Computed values

| Crystal | Symmetry | System | Functional | Remark | Result |
|---|---|---|---|---|---|
| MoTe₄W | P-6m2 | point defect In_Mo, 1 in every 4 substituted | rev-vdW-DF2 | - | cell length a 3.550 angstrom; cell length c 14.54 angstrom; average of the 6 shortest interatomic distances from the doping site 2.959 angstrom; volumetric strain based on volume per atom 4.117 % |
| Al₄Cd₂S₃Se₅ | Cm | - | LDA | doubtful | hole effective mass (harmonic mean over directions) 0.593 m_e |